DFT results

pyrochroite MnH2O2 in P-3m1
functional: DFT-HSE06
remark: not the ground state
theoretical bandgap: 2.81 eV

monoclinic PtNiGeSi in P21, no. 4
functional: WC
Fermi-level density of states: 0.384 states/eV per atom

Pb4SnSe5 in I4/mmm
functional: LAK
remark: doubtful: it includes the strain energy of another functional's geometry
ΔHf: -0.55 eV/atom

half-Heusler CoMnSb
functional: DFT-r2SCAN
remark: doubtful
near-Fermi-level density of states (DOS, window half-width ≈ 0.2 eV): 0.643 states/eV per atom
average vF: 3.425 10⁵ m/s
spin polarisation near the Fermi level: 63.81 %
largest local spin magnetic moment μ_spin: 3.752 Bohr magnetons

cubic ZrAg in Pm-3m, no. 221
functional: rVV10
ΔHf: 0.02 eV/atom

MgZnBr4, two-dimensional structure
functional: DFT-PBE
electron affinity: 3.27 eV

hexagonal Mn3Ni3AsP2 in P-6, no. 174
functional: MS2
magnetic moment per atom: 0.84 μ_B/atom

rhombohedral Mg3Mn3B4O12 in R3, no. 146
functional: PBE+U
ΔHf: -2.70 eV/atom

CdCuSSe in R3m
functional: SevenNet-0 (machine-learned potential)
cell volume per atom: 19.0 Å³ per atom

tetragonal Cd2SSe in P-4m2, no. 115, +1.2% shear strain between [100] and [001]
functional: Stillinger-Weber (force field)
remark: without LO-TO splitting
top zone-centre optical mode: 368 cm⁻¹

hexagonal ZrSiC2 in P63mc, no. 186
functional: DFT-PBEsol
remark: doubtful
mean clamped-ion dielectric constant: 18.14

orthorhombic Ta2O5 in Pmmn, no. 59, on the lattice of V2O5
functional: DFT-PBEsol
mh* (harmonic average over directions): 1.881 m₀

SnGeO4, two-dimensional structure, +1.6% uniaxial strain along a shortest lattice vector, other dimensions held
functional: DFT-PBEsol
strain energy: 2.814 meV/atom
uniaxial stress as force per unit width (positive for tension): 2.238 N/m

orthorhombic Th2CeO6 in Immm, no. 71, +1.6% uniaxial strain along [001]
functional: DFT-PBEsol
remark: doubtful
mh* (harmonic average over directions): 1.240 m₀

hexagonal Au2AgBi in P-6m2, no. 187
functional: PET-OMat-S (machine-learned potential)
elastic tensor component C11: 64.60 GPa
elastic tensor component C12: 76.69 GPa
elastic tensor component C13: 67.95 GPa
elastic tensor component C33: 120.3 GPa
elastic tensor component C44: 19.37 GPa

LaBiSc2O6 in P-3m1
functional: DFT-PBE
mh* (harmonic average over directions): 1.507 m₀